{"compound": "In2Te5", "space_group": "Cmc21", "system": "sheet, 2 layers", "method": "HSE06@PBE", "IP [eV]": 5.28}
{"compound": "(112̄0)-oriented BaPbH₆ surface", "space_group": "R3̄m, rhombohedral", "system": "10.9 Å slab", "method": "WC", "IP [eV]": 4.61}
{"compound": "LuN", "space_group": "Fm-3m", "system": "(001) surface, 4.7 Å film", "method": "HSE06@PBE", "IP [eV]": 3.81}
{"compound": "HfO2", "space_group": "Pca21", "system": "(100) surface, 5.2 Å film", "method": "PBEsol", "IP [eV]": 7.42}
{"compound": "Ge2Sc2S5", "space_group": "P-3m1", "system": "sheet, 2 layers", "method": "AM05", "IP [eV]": 5.90}
{"compound": "(110)-oriented tetragonal AgInSe₂ surface", "system": "6.6 Å slab", "method": "r2SCAN", "IP [eV]": 5.91}
{"compound": "(110)-oriented zincblende CdS surface", "space_group": "F4̄3m, cubic", "system": "18.7 Å slab", "method": "PBE+D3", "IP [eV]": 6.01, "measured": "CdS (phase not stated): ionisation energy 6.7 eV (single crystal, (110) face, 1x1 surface)"}
{"compound": "(010)-oriented Rb₂Cs₂Se₃S₃ surface", "space_group": "Cm, monoclinic", "system": "15.9 Å slab", "method": "PBE", "IP [eV]": 4.43}